Computed values

[r2SCAN+SOC] Cu5 Ru1 (C2/m): N(E) within ~0.2 eV of EF = 0.450 states/eV per atom
[r2SCAN meta-GGA] La2 Zn2 Zr3 (R3m), (11-20) surface plane, 7.6 Å film: surface energy γ = 1.20 J m⁻²
[Hartree-Fock] As1 B2 P1 (Pmc2_1): calculated band gap Eg = 7.24 eV
[GGA-PBEsol] MgZnO2 (Pmc21), P substituting for O (next to 3 Mg and 1 Zn), 1 in 16: cell spin magnetic moment = 1 μ_B, largest atomic spin magnetic moment = 0.374 μ_B
[HSE06 hybrid DFT] Ti2Mo (I4/mmm), (001) surface, 14.1 Å film: vacuum work function = 3.42 eV
[SCAN] ordered PdSi0.5Ge0.5Se3 (Cm): electron effective mass = 0.36 m_0
[GGA-PBEsol] Ba1 Cl2 O8 (Fddd), N_O (2-fold site), 1 in 32: cell spin magnetic moment = 1 μ_B, largest atomic spin magnetic moment = 0.424 μ_B
[HSE06 hybrid DFT] Bi1 Sb1 Sc2 (Pbcm), (100) surface plane, 8.3 Å film (remark: doubtful: it includes the strain energy of another functional's geometry): surface energy γ = 0.90 J m⁻²